the gas-phase reaction Al(CH2CHCH2)Cl2 → AlHCl2 + CH2CCH2 was studied in optB88-vdW//PBE0-D3(BJ) (remark: the same calculation in ωB97M-V missed its lab check on main-group barriers; a bond opens before this saddle, over an unknown barrier), where its ΔH‡(298 K), single step equals 166.5 kJ/mol.

Within CCSD(T)//ωB97X-D3(BJ), the gas-phase reaction HF + Si(NH2)4 → NH3 + SiF(NH2)3 (second reactant: a molecular model of an amino group; surface modeled: silicon nitride) (remark: not checked against measurements; part of the path wasn't followed, so the barrier may be higher) is found to have an enthalpy barrier at 298 K with respect to the free reactants on the singlet potential energy surface of 11.6 kJ/mol.

Within CCSD(T)//ωB97M-V, the gas-phase reaction CH3F → CHF + H2 (remark: the same calculation in ωB97M-V missed its lab check on main-group barriers) is found to have a ΔH‡(298 K), single step of 402.0 kJ/mol.

Within r2SCAN-D4//PBE0-D3(BJ), the gas-phase reaction Pt(CH3)3Cp → Pt(CH3)2 + cyclo[CH(CH3)CHCHCHCH] (remark: the same calculation in ωB97M-V missed its lab check on main-group barriers) is found to have a ΔH‡(298 K), single step of 191.8 kJ/mol.

the addition MoOCl4(g) + HI(g) → Mo(OH)Cl4I(g) was studied in ωB97M-V//ωB97X-D3(BJ) (remark: not checked against measurements), where its enthalpy barrier at 298 K with respect to the free reactants on the singlet potential energy surface equals 123.8 kJ/mol.

Within PW6B95-D3(BJ)//ωB97X-D3(BJ), the gas-phase reaction NH3 + Si(OCH3)(OSiH3)3 → CH3OH + Si(NH2)(OSiH3)3 (second reactant: a molecular model of a methoxy group; surface modeled: silica) (remark: not checked against measurements) is found to have an enthalpy barrier at 298 K with respect to the free reactants on the singlet potential energy surface of 118.0 kJ/mol.

the gas-phase reaction HfCpCl3 + Si(OOH)(OSiH3)3 → Hf(OOSi(OSiH3)3)CpCl2 + HCl (second reactant: a molecular model of a hydroperoxide; surface modeled: silica) was studied in PW6B95-D3(BJ)//ωB97X-D3(BJ) (remark: not checked against measurements; the saddle lies below the separated products; another of the model's groups binds in the highest saddle, which may lie too low), where its enthalpy barrier at 298 K with respect to the free reactants on the singlet potential energy surface equals -24.8 kJ/mol.

Within PBE0-D3(BJ), the gas-phase reaction W(NEtMe)6 → W(NHMe)(NEtMe)5 + C2H4 (remark: not checked against measurements) is found to have a one-step activation enthalpy at 298 K of 269.5 kJ/mol and a one-step entropy change on activation at 298 K and 1 bar of -18 J/(mol K).